Simulation summary

Sc₈As₃PS₄ [R3̄m] | r2SCAN | ε2 at 3 eV excluding the intraband (Drude) term: 7.5 | ε2 at 5 eV excluding the intraband (Drude) term: 7.6
TaZn₂Al [P4/mmm] | r2SCAN | shear modulus: 94.8 GPa | modulus of elasticity in tension: 234 GPa | Poisson ratio (ν): 0.23 | ρ_calc: 9.43 g/cc | incompressibility K: 145 GPa | universal anisotropy index (5G_V/GR + KV/KR − 6): 0.04